Calculated properties

formula  symmetry  system  observed  functional  result
AgAlSe2  Fdd2  -  AgAlSe2 (chalcopyrite, I-42d): band gap 2.55 eV  HSE06  calculated band gap 2.33 eV
V5Ge  P-62m  -  -  PBEsol  volume 13.3 Å³ per atom
Se8VW3  Pmm2, No. 25  -  -  rev-vdW-DF2  volume 20.4 Å³ per atom
CuHfLiS4Zn  P222, No. 16  +2% strain applied along the [010] axis  -  r2SCAN  hole mass (harmonic mean over directions) 1.425 m_e; energy relative to the unstrained cell 0.802 meV/atom; uniaxial stress, positive in tension 0.743 GPa